Computed values

DFT-r2SCAN run on Ta2V3Ni (space group R-3m, no. 166) finished: density of states N(E) averaged over approximately EF ± 0.4 eV = 1.061 states/eV per atom
DFT-r2SCAN run on Zr3RhGa5 (space group P31m, no. 157) finished: density of states N(E) averaged over approximately EF ± 0.4 eV = 0.385 states/eV per atom
DFT-r2SCAN run on Mg5Pt2 (space group P-1), neutral Mg vacancy (next to 4 Mg and 4 Pt), 28-atom cell finished: density of states N(E) averaged over approximately EF ± 0.4 eV = 0.344 states/eV per atom
DFT-HSE06 run on TiTaNi2Si2 (space group Amm2), neutral Si vacancy (14-fold site), 24-atom cell finished: density of states N(E) averaged over approximately EF ± 0.4 eV = 0.453 states/eV per atom
MS0 run on La2Zn4SnGe3 (space group P-4m2, no. 115), neutral antisite Sn on the Ge sublattice (Sn_Ge) (4-fold site), 30-site supercell finished: density of states N(E) averaged over approximately EF ± 0.4 eV = 0.397 states/eV per atom
DFT-PBEsol run on Ti5Pd (space group Cmmm, no. 65), W substitutional on Ti (W_Ti) (site 3 of 3), x_W = 5% finished: density of states N(E) averaged over approximately EF ± 0.4 eV = 1.351 states/eV per atom
DFT-HSE06 run on ZrTiNbN3 (space group C2/c, no. 15) finished: density of states N(E) averaged over approximately EF ± 0.4 eV = 0.332 states/eV per atom
DFT (LDA) run on Hf3CoSi3 (space group C2/m, no. 12), Sb substitutional on Si (Sb_Si) (next to 3 Co, 5 Hf and 1 Si), x_Sb = 16.7% (remark: doubtful: the average over energy may be far from the value at the Fermi level itself, and can even change the other way) finished: density of states N(E) averaged over approximately EF ± 0.4 eV = 0.495 states/eV per atom